Calculated properties

Within PBEsol on r2SCAN geometries, interstitial O (3.4 Å into the electrode from the electrode's outer plane; nearest its centre are O at 0.0 Å, Ta at 2.0 Å and Ta at 2.0 Å) in a stack of monoclinic HfO2(001) between TaN(001) electrodes (remark: atoms' shifts narrowly missed their lab check; one small model of the interface; the stack has a lower, rebuilt form; includes a wider rearrangement of the stack) is found to have a defect-induced chemical shift of the tantalum 4f binding energy (initial state, one atom, higher-valued of 2 environments at 3.5 Å from the defect centre) of 0.11 eV, a defect-induced initial-state N 1s core-level shift for one atom 3.5 Å from the defect center of 0.28 eV and a defect-induced initial-state Ta 4f core-level shift for one atom 3.6 Å from the defect center of 0.24 eV.